Computed values

Compound, Symmetry, Case, Method, Result, experiment
Nd₂PdBi, P2₁/c, spin-restricted, r²SCAN, density 9.02 g/cm3; density of states at the Fermi level 0.75 per eV per atom, -
GdScO₃, Pnma, -, r²SCAN, density 6.64 g/cm3; energy relative to the most stable decomposition products -6 meV/atom; cohesive energy 7.11 eV per atom, "density = 6.638 g/cm³ (perovskite, from unit-cell volume)"
ReTc₃, Pm3̄n, -, PBEsol, density 13.85 g/cm3; energy relative to the most stable decomposition products 124 meV/atom; density of states at the Fermi level 1.43 per eV per atom, -
NiIn₄C₂, P3̄, -, r2SCAN+rVV10, density 6.84 g/cm3; energy relative to the most stable decomposition products 38 meV/atom; cohesive energy 4.47 eV per atom; density of states at the Fermi level 0.26 per eV per atom, -
Be₄VO₅, P3m1, -, r2SCAN+U, density 3.68 g/cm3; energy relative to the most stable decomposition products 133 meV/atom, -
LiCl, P6₃/mmc, -, r²SCAN, density 2.11 g/cm3; energy relative to the most stable decomposition products 17 meV/atom; cohesive energy 3.49 eV per atom, "LiCl (Fm-3m): cohesive energy = 165.2 kcal/mol; LiCl (cubic, Fm-3m): density = 2.07 g/cm³ (298 K)"
Cu2O(SeO3), P-1, -, r2SCAN+rVV10, density 4.99 g/cm3; cohesive energy 3.99 eV per atom, -
Ca₂Ag₂SiO₅, C2, -, r²SCAN, density 4.34 g/cm3; energy relative to the most stable decomposition products 32 meV/atom; cohesive energy 5.22 eV per atom, -